DFT results

With HSE06 ΔSCF, we obtain for an O atom (bonded to 1 Si at 1.61 Å and 1 Zr at 2.04 Å with an angle of 104°; 4.4 Å from the defect's centre; 0.3 Å into the amorphous SiO2 from the interface) at an O vacancy with 2 Al in place of Zr and Hf beside it (charge -2; 0.8 Å into the orthorhombic Hf0.5Zr0.5O2 from the interface) in a stack of o-phase Hf0.5Zr0.5O2(100) on an amorphous SiO2 layer (remark: atoms' shifts narrowly missed their lab check; one small model of the interface; the alloy is an ordered stand-in; includes a wider rearrangement of the stack; atoms move off their sites) an O 1s binding energy shift with respect to the same atom without the defect of -1.42 eV.

Calculations on InN (P63mc) with S on 2.78% of the N sites (8.9×10²⁰ cm⁻³) (periodic array of neutral dopants, at the undoped r2SCAN lattice, no spin-orbit coupling) with HSE06 on r²SCAN geometries (remark: not checked against measurements) yield an E_V(doped) − E_V(undoped) with the host cores aligned of -0.047 eV, a remaining spectral weight at the top of the valence band of 97 %, a sulfur character of the valence band edge of 0.9 %, a ΔE_CBM (doped minus undoped, host cores aligned) of -0.077 eV, a retained spectral weight at the conduction band minimum (CBM) of 99 % and a S-projected weight of the conduction-band edge of 0.9 %.

With r²SCAN+rVV10, we obtain for a free-standing (011) slab of polar orthorhombic (Pca21) ZrO2 with 8 cation layers (c as the polar axis, 3 O removed from each side per 38 Å² cell, 2 F added for every O removed) (remark: not checked against measurements; the k-mesh can miss a band edge) a bulk-referenced electron affinity (positive polarization face) of 4.60 eV and a bulk-referenced electron affinity (negative polarization face) of 4.96 eV.

Calculations on an O vacancy near the interface of HfO2 on Ga-terminated GaAs(001) (5.7 Å into the amorphous HfO2 from interface 2, the lower cation-terminated (001) face of GaAs against HfO2, at a site bonded to 3 Hf) with TASK (remark: one site in one model; one charge is only metastable; not converged with the cell's size; the same calculation in HSE06 missed its lab check) yield a thermodynamic charge-state transition energy (+1/0) from the valence band top of GaAs of 3.16 eV.

With r2SCAN, we obtain for cubic BN (F-43m) with Si on 6.25% of the B sites (5.3×10²¹ cm⁻³) (periodic array of neutral dopants, at the undoped r2SCAN lattice) (remark: the same calculation in HSE06 missed its lab check) a spin–orbit coupling (SOC) correction to the optical mass for rigid-band filling of the pure host to the same electron density of 0.0 %.

Calculations on AlCl2 on the (101) face of Al/Cu-terminated θ-CuAl2 with rev-vdW-DF2 yield a shortest adsorbate-to-substrate Al–Cu bond distance of 2.36 angstrom, a nearest-neighbour distance from adsorbate Al to surface Al of 2.75 angstrom, a shortest adsorbate-to-substrate Cl–Al bond distance of 2.60 angstrom and a longest Al-Cl bond length in the adsorbate of 2.24 angstrom.

Calculations on a carbon substitutional on oxygen adjacent to a lanthanum substitutional on hafnium (C_{O}–La_{Hf}) in m-HfO2 (3-fold Hf-coordinated O site, mean distance 2.08 Å, total magnetic moment 1 μB for q = +2 and 2 μB for q = +1, metastable configuration for q = +1) with HSE06 (remark: it has rearranged away from the named sites; one charge is never the lowest (negative U); such values missed their lab check) yield a relaxation energy in charge state +2, from the equilibrium geometry of charge state +1 of 1.06 eV, a Huang–Rhys factor on the q = +2 potential energy surface, starting from the q = +1 structure of 31, an effective vibrational quantum ħΩ at charge +2 along the generalized coordinate Q between charge states +2 and +1 of 28 meV, a relaxation energy in charge state +1, from the equilibrium geometry of charge state +2 of 1.05 eV, a Huang–Rhys factor on the q = +1 potential energy surface, starting from the q = +2 structure of 30 and an effective vibrational quantum ħΩ at charge +1 along the generalized coordinate Q between charge states +2 and +1 of 29 meV.

With r2SCAN, we obtain for an O atom (neighbours Zn at 1.83 Å (which has 4 O), Zn at 1.86 Å (4 O), Zn at 1.91 Å (4 O); 2.74 Å from the defect) at an O vacancy (charge +2; the missing O was bonded to 1 Ga and 2 Zn; nearest metals Ga at 2.4 Å, Zn at 2.7 Å, Zn at 2.7 Å, Zn at 2.7 Å and Zn at 2.8 Å) in amorphous oxide of Ga and Zn in the atomic ratio 1:5 (remark: such values missed their lab check; a learned potential made the glass) a C_Q(¹⁷O) of 3.23 MHz and an electric field gradient asymmetry parameter of 0.62.